| crystal | space group | system | theory | remark | result |
|---|---|---|---|---|---|
| Rh3Co | P63/mmc | - | PBEsol | - | DOS spin polarization near E$_{F}$ 6.22 %; maximum local spin moment 1.973 μ_B |
| IrRh$_{2}$NiAl$_{4}$ intermetallic | #166 | (10$\bar{1}$0) slab, 4.8 Å slab | r2SCAN | - | vacuum work function 4.72 eV |
| Al$_{3}$PO$_{7}$ | #160 | neutral vacancy on the O sublattice (4-fold site), supercell size: 33 atoms, reference: pure elements | HSE06 | doubtful: two programs disagree under PBEsol | formation energy 5.62 eV |
| palladium boride (Pd$_{2}$B) | #58 | (1 1 0) slab, 13.8 Å slab | PET-OMat-S (machine-learned potential) | - | γ$_{surf}$ 1.22 J m⁻² |
| TaTiNb$_{22}$ intermetallic | #12 | - | PBEsol | - | volume per atom 17.5 Å^3/atom |
| cesium lithium aluminum chloride (Cs$_{2}$LiAlCl$_{6}$) | #225 | Al-site Cd, sublattice concentration 1/4 | LDA | doubtful: it includes the strain energy of another functional's geometry | substitution energy E$_{sub}$ 3.98 eV |
| K$_{2}$Na$_{2}$SSe | #99 | S-site Te, sublattice concentration 1/4 | LDA | doubtful: it includes the strain energy of another functional's geometry | substitution energy E$_{sub}$ 0.91 eV |
| Co$_{2}$Pt$_{4}$Ni$_{3}$ intermetallic | #12 | (1 0 0) slab, 12.2 Å slab | r2SCAN | - | γ$_{surf}$ 2.15 J m⁻² |